Within RPBE, C at the Σ13 (510)[001] STGB in bcc W (A = 0.77 nm² per solute) (remark: the same calculation in r2SCAN missed its lab check) is found to have a minimum segregation energy over all sites, relative to an interstitial site in bulk W (negative if bound) of -2.76 eV.
Within RPBE//rev-vdW-DF2, the elementary step Mo(C$_{6}$H$_{6}$)* → Mo* + C$_{6}$H$_{6}$* on the Si-terminated Mo$_{5}$Si$_{3}$(110) slab (remark: this method puts whole depositions too far uphill) is found to have a surface reaction energy ΔE, each adsorbate in its own cell of 2.66 eV.
Within PBE0-D3(BJ)//ωB97X-D3(BJ), the gas-phase dissociative electron attachment e⁻ + Co(CO)2(NO)(thf) → Co(CO)(NO)(thf)⁻ (as loosely held pieces) + CO (thf: tetrahydrofuran) (remark: not checked against measurements) is found to have a 0 K thermochemical threshold energy of 0.35 eV.
Al on Si's site next to N on O's site in Si2N2O (Cmc21) (charge 0, spin 1, about C1 symmetry, nucleus: N with 2 Si at 1.69 Å and 1 Al at 1.79 Å, 2.89 Å from the atom with the most spin, mean of 2 alike) was studied in r2SCAN on HSE06 geometries, where its Voronoi atomic spin population ρ equals 0.068 electrons.
The reaction Al-O + HCl → Al-Cl + H-O of one molecule with one Al-O bond in amorphous LaAlO3 (at one 1.74 Å bond picked for a low transition state, with the attacked Al bonded to 4 O, and the leaving O to 2 Al and 1 La at angles of 114° and 139° to the bond, in the product) was studied in r2SCAN+rVV10 (remark: a learned potential made the glass; other bonds change too; the molecule falls apart with no barrier; the attacked bond doesn't fully break), where its net Bader charge of the aluminum atom under attack equals 2.48 e, its partial charge (Bader) on the leaving O equals -1.53 e, its Bader charge on the Cl atom of the molecule equals -0.78 e and its AIM charge on the hydrogen atom being transferred equals 0.64 e.
gaseous GeCl3(NHtBu) (name: (tert-butylamino)trichlorogermane) was studied in binary-encounter-Bethe (BEB) theory on G0W0 levels//ωB97X-D3(BJ) (remark: this method missed its lab check), where its maximum total electron ionization cross section σ$_{max}$ equals 26.8 Å².
Within LAK on r2SCAN+rVV10 geometries, 2H-phase WSe$_{2}$ (P63/mmc) with 2.08% F-for-Se substitution (dopant concentration 6.7×10²⁰ cm⁻³) (layered bulk, q = 0 dopants in a periodic supercell, cell fixed at the host r2SCAN+rVV10 lattice, dopant site m, spin-orbit coupling not included) (remark: not checked against measurements; another form is close in energy, and other methods may prefer it) is found to have an E$_{c}$(0.25 of K→H) − E$_{CBM}$ in the undoped host of 0.263 eV, a doping-induced change in the energy of the electron valley at 0.25 along the K→H line above the conduction band edge of -0.016 eV, an energy depth of the K valence valley under the valence band edge, undoped host of 0.222 eV and a shift on doping of the K hole-valley depth below the valence band maximum of 0.008 eV.
Within r2SCAN+rVV10 on r2SCAN geometries, decohesion between adjacent (10$\bar{1}$0) planes in hexagonal TiB$_{2}$ (P6/mmm, #191) (AlB$_{2}$ structure, interlayer spacing of 0.87 Å at the cleavage plane before separation, one face B-terminated and the other Ti-terminated) (remark: not checked against measurements; r2SCAN probably overstates the clean faces' magnetism) is found to have a Griffith work of fracture after relaxation in a 1×1 in-plane cell (both fracture surfaces together) of 9.87 J/m^2, a rigid W$_{sep}$ (both faces together, unrelaxed) of 10.93 J/m^2 and a σ$_{max}$ of the rigid traction–separation curve (estimated at the r²SCAN peak position) of 68.5 GPa.